Simulation summary

compound  space group  system  method  remark  result
hydroxylated (-111) surface of monoclinic HfO<sub>2</sub>, bearing 2.3 terminal and 2.3 bridging OH groups per square nanometre  -  reaction O-H* + Ti(OiPr)4 → O-Ti(OiPr)3* + iPrOH (first ligand exchange), surface cell area 1.31 nm²  HSE06-D3(BJ)//r2SCAN+rVV10  not checked against measurements; includes a rearrangement after desorption  desorption energy of the gas-phase product -0.37 eV
a vacancy of O at the 180° domain wall on (010) in polar orthorhombic (Pca21) ZrO2  -  with the tetragonal pattern reversed and the polar layers in register, which is locally Pbca, charge 0, defect at (0.25, 0.75, 0.25) of the non-polar parent's cell, 3-fold O site, one defect per 54 Å² of wall  PBEsol on r2SCAN+rVV10 geometries  not checked against measurements  defect–domain-wall binding energy (positive = attractive) 0.019 eV; abs(ΔE) between the two domains 0.000 eV
otherwise H-terminated 4H-SiC(000-1) with bilayer steps  -  reaction SiH3CH3(g) → SiH2CH3* + H* (dissociative adsorption) at two neighbouring atoms of a step's edge (bare Si and bare Si), surface cell area 2.62 nm²  r2SCAN+rVV10  -  length of the newly formed Si-Si bond in the product 2.39 Å; bond distance of the new H-Si bond in the product state 1.49 Å
CH<sub>3</sub>C(ads) on Mo(110)  -  -  rev-vdW-DF2  this method missed its lab check  ΔE<sub>f</sub> [CH<sub>4</sub>(g)/H<sub>2</sub>(g) reference] 0.72 eV
CH<sub>3</sub>C(O)OOH + SiH<sub>2</sub>F<sub>2</sub> → CH<sub>3</sub>COOH + SiHF<sub>2</sub>(OH) (in water)  -  solutes in molecular (undissociated) form, 1 M in pure water, implicit solvation only  PBE0-D3(BJ)/SMD//B3LYP-D4  checked against only a few measurements  Gibbs free energy change for the reaction at 25 °C -449.0 kJ/mol
amorphous indium gallium zinc oxide with an atomic ratio of In:Ga:Zn = 3:1:2  -  O atom (neighbours Zn at 1.90 Å (which has 4 O), In at 2.15 Å (5 O), In at 2.17 Å (6 O), In at 2.35 Å (6 O)), defect-free, melt-quenched sample 3  HSE06 ΔSCF on r2SCAN geometries  not checked against measurements; a learned potential made the glass  core-electron binding energy shift ΔCEBE of O 1s from the O mean in the defect-free film 0.53 eV
SiO<sub>2</sub> film on the Si(001) substrate  -  O atom (bonded to 2 Si at 1.61 to 1.62 Å with an angle of 131°; 3.4 Å from the defect's centre; 1.4 Å into the amorphous SiO2 from the interface) at a Si dangling bond (backed by three Si, a model of the Pb1 centre) (charge 0; spin moment 1 μB; 0.7 Å into the Si from the interface) in a stack  PBEsol ΔSCF on HSE06 geometries  atoms' shifts narrowly missed their lab check; one small model of the interface; the mean of any spin-split line  ΔBE(O 1s) vs. the interior mean of defect-free amorphous SiO<sub>2</sub> -0.75 eV
the aqueous cleavage of the Sc-O bond of Sc(OH)2(H2O)-OSc(OH)2(H2O) (a cluster model of Sc2O3) by HF  -  3 further explicit waters, etchant at 1 mol/L, a path on which the metal first binds the new group  ωB97M-V/SMD//B3LYP-D4  this method missed its lab check; includes the metal's uptake of water; the metal may hold too few waters; forms with a further bridge, which can be much lower, were left out  electronic energy change on forming the reactant complex from the isolated reactants -161.5 kJ/mol; TS1 electronic energy relative to the free reactants (Sc-F bond forms) -139.8 kJ/mol; electronic energy of INT1 (scissile bond intact, new group other than water bound to the metal) relative to the isolated reactants -207.7 kJ/mol; electronic energy change from the isolated reactants to transition state 2 (2 transfers of hydrogen) -139.8 kJ/mol; second-intermediate electronic energy (bond not yet cleaved, incoming non-water group coordinated to the metal, zero at infinitely separated reactants) -166.9 kJ/mol; relative electronic energy of TS3 (Sc-O scission, separated reactants set to zero) -153.3 kJ/mol
gas-phase reaction Ru(C2H5)Cp(CO) + SiH(OSiH3)3 → RuH(Si(OSiH3)3)(C2H5)Cp(CO)  -  second reactant: a molecular model of a hydride; surface modeled: silica  transition-state theory with Eckart tunneling on PW6B95-D3(BJ)//ωB97X-D3(BJ)  not checked against measurements  decadic logarithm of the reaction rate constant in cm³ per molecule per second at 100 °C in the high-pressure limit -19.9; decadic logarithm of the reaction rate constant in cm³ per molecule per second at 200 °C in the high-pressure limit -19.0; decadic logarithm of the reaction rate constant in cm³ per molecule per second at 300 °C in the high-pressure limit -18.4; decadic logarithm of the reaction rate constant in cm³ per molecule per second at 400 °C in the high-pressure limit -18.0
Cl adatom on Co(0001)  -  -  transition-state theory on r2SCAN+rVV10 with RPBE's prefactor  this method missed its lab check on barriers  per-path rate constant for hopping in the lowest-barrier direction at 25 °C 7.6e+08 s⁻¹; per-path rate constant for hopping in the lowest-barrier direction at 100 °C 4e+09 s⁻¹; per-path rate constant for hopping in the lowest-barrier direction at 250 °C 2.6e+10 s⁻¹; per-path rate constant for hopping in the lowest-barrier direction at 400 °C 7.5e+10 s⁻¹
Al  Fm-3m  jump of one solute Pd atom into a neighboring Al vacancy, 2.83 Å jump with fractional vector 0, 0.5, 0.5  PBEsol + a wind-force scattering model  the same calculation in r2SCAN missed its lab check  wind effective charge–resistivity product K for current along the hop direction (negative if the atom is pushed with the electrons) -245 μΩ cm
transition state for the gas-phase ligand-exchange reaction HfCl<sub>4</sub> + Zn(C<sub>2</sub>H<sub>5</sub>)<sub>2</sub> → Hf(C<sub>2</sub>H<sub>5</sub>)Cl<sub>3</sub> + Zn(C<sub>2</sub>H<sub>5</sub>)Cl  -  singlet PES  ωB97X-D3(BJ)  -  r_Hf–Cl (breaking bond) 2.40 Å; Hf-Cl Mayer bond order (breaking bond) 0.94; r_Zn–C (breaking bond) 2.07 Å; Zn-C Mayer bond order (breaking bond) 0.62; distance between the Hf and C atoms of the bond being made 2.45 Å; Mayer bond index for the forming Hf-C bond 0.43